First-principles data

LDA gives a Ge atom occupying a N lattice site (next to 2 Si) in Hf₃Si₃N₈ (space group R3) (1 in 16) (remark: doubtful: the moment doesn't fit the electron count, so bands are partly filled on this k-mesh) a total magnetization of the cell of 0.841 μ_B and a largest on-site spin moment of 0.165 μ_B.

B3LYP predicts that Cd substituting for In in zinc-blende InSb (space group F-43m) (1 in 16) (remark: doubtful: the k-mesh, or the interpolation on it, may be too coarse) has a total magnetization of the cell of 3 μ_B and a largest on-site spin moment of 0.121 μ_B.

LDA gives a neutral Si vacancy (site 4 of 4) in SnSi4C5 (space group P3m1) (30-atom cell) (remark: doubtful) a total magnetization of the cell of 0.236 μ_B and a largest on-site spin moment of 0.068 μ_B.

r²SCAN+D3(BJ)-ATM gives In substituting for Cd in CdZn5STe5 (space group P3m1) (1 in 4) (remark: doubtful: the moment doesn't fit the electron count, so bands are partly filled on this k-mesh) a total magnetization of the cell of 0.775 μ_B and a largest on-site spin moment of 0.128 μ_B.

r²SCAN+D3(BJ) gives a neutral missing N atom (site 2 of 4) in Sc₃Al₂GaN₆ (space group R3) (24-atom cell) a total magnetization of the cell of 1 μ_B and a largest on-site spin moment of 0.076 μ_B.

LDA+U predicts that a Cl atom occupying an O lattice site (next to 1 Fe and 2 Sb) in FeSbO₄ (space group Cmmm) (1 in 16) (remark: doubtful) has a total magnetization of the cell of 0.193 μ_B and a largest on-site spin moment of 4.102 μ_B.

PBEsol gives a Ga atom occupying a Zn lattice site in ScZnInO₄ (space group R3m) (1 in 4) (remark: doubtful) a total magnetization of the cell of 0.123 μ_B and a largest on-site spin moment of 0.024 μ_B.

PBE gives Ga substituting for W (next to 3 S and 3 Te) in W2S3Te (space group R3m) (1 in 8) (remark: doubtful) a total magnetization of the cell of 0.452 μ_B and a largest on-site spin moment of 0.258 μ_B.

PBEsol gives a Ti atom occupying a Sc lattice site in Sc₂O₂S (space group P6₃/mmc) (25% Ti) a total magnetization of the cell of 0.951 μ_B and a largest on-site spin moment of 0.769 μ_B.

r2SCAN gives a F atom occupying an O lattice site in HfO₂ (space group P4₂/nmc) (under -3% of biaxial strain in the (001) plane, 12.5% F) (remark: doubtful) a total magnetization of the cell of 0.192 μ_B and a largest on-site spin moment of 0.045 μ_B.

PBE+D3(BJ) predicts that a neutral missing Zn atom (next to 3 S and 1 Se) in Zn₂SSe (space group R3m) (28-atom cell) (remark: doubtful) has a total magnetization of the cell of 0.264 μ_B and a largest on-site spin moment of 0.071 μ_B.

r²SCAN+D3(BJ) gives an As atom occupying a S lattice site in wurtzite CdS (space group P6₃mc) (1 in 24) (remark: doubtful) a total magnetization of the cell of 0.999 μ_B.

PBEsol+D3 predicts that Ge substituting for Ga in InGaSeTe (space group P-6m2) (under -0.5% of biaxial strain in the (0001) plane (on the ordered crystal's own axes), 1 in 8) (remark: doubtful: the moment doesn't fit the electron count, so bands are partly filled on this k-mesh) has a total magnetization of the cell of 0.609 μ_B and a largest on-site spin moment of 0.128 μ_B.

PBEsol predicts that a neutral Sc vacancy (site 1 of 2) in Sc3Al2N5 (space group C2/m) (30-atom cell) (remark: doubtful) has a total magnetization of the cell of 0.049 μ_B and a largest on-site spin moment of 0.019 μ_B.

LDA predicts that a Sn atom occupying an As lattice site (site 1 of 2) in Al₅P₃As₂ (space group R3m) (1 in 8) (remark: doubtful: the moment doesn't fit the electron count, so bands are partly filled on this k-mesh) has a total magnetization of the cell of 0.555 μ_B and a largest on-site spin moment of 0.094 μ_B.

PBE+D3 predicts that Br substituting for Te in Li2GaAlTe4 (space group I-4) (25% Br) has a total magnetization of the cell of 0.989 μ_B and a largest on-site spin moment of 0.471 μ_B.